Calculated properties

PET-OMAD-S (machine-learned potential) run on Cu3BiSe4 (Pmn21), Zn substituting for Cu (site 1 of 2), 1 in 12 finished: ΔE_sub = -0.81 eV
r²SCAN+rVV10 run on Y6In2CO (Fm-3m, No. 225), neutral C interstitial, periodic cell with 30 atoms finished: density of states within about 0.4 eV of the Fermi energy = 0.385 states/eV per atom
DFT (LDA) run on Mn3GeSn2 (P6/mmm, No. 191), Sb substituting for Sn, 1 of 12 replaced (remark: doubtful: it includes the strain energy of another functional's geometry) finished: ΔE_sub = 0.07 eV
DFT (r2SCAN) run on TiVO4(010) surface (Imm2, No. 44), 3.8-Å-thick slab (remark: doubtful) finished: electron affinity χ = 4.61 eV
DFT (r2SCAN) run on YNbN2O(010) surface (Pmc2_1, No. 26), 12.3-Å-thick slab finished: electron affinity χ = 3.05 eV
DFT (r2SCAN) run on MgHg4Zn3S8 (P3m1, No. 156), neutral Zn-on-Hg antisite defect (site 2 of 4), periodic cell with 48 atoms finished: average displacement of first-nearest-neighbor atoms away from the defect site = -0.190 angstrom, greatest distance moved by any host atom = 0.249 angstrom
hybrid DFT (HSE06) run on Hg8STe7 (Fmm2, No. 42), Ag substituting for Hg (site 2 of 4), 1 of 16 replaced finished: computed E_LUMO − E_HOMO = 0.000 eV
DFT-PBEsol run on t-zirconia, Au substituting for Zr, 1 of 16 replaced finished: net magnetic moment of the simulation cell (spin only) = 1 μB, largest on-site spin moment = 0.329 μB
hybrid DFT (HSE06) run on NbAgIn (Cmcm, No. 63) finished: density of states within about 0.4 eV of the Fermi energy = 0.579 states/eV per atom
PET-MAD-S 1.6 (machine-learned potential) run on scandium polonide(11-20) surface (P6_3/mmc, No. 194), 6.0-Å-thick slab finished: surface energy γ = 0.44 J m⁻²
DFT-PBEsol run on MgZr2In (P4/mmm, No. 123), Zn substituting for In, 1 of 8 replaced finished: ΔE_sub = 0.60 eV
optB86b-vdW run on NiAl4(110) surface (I4/mmm, No. 139), 3.9-Å-thick slab finished: density of states within about 0.2 eV of the Fermi energy = 0.549 states/eV per atom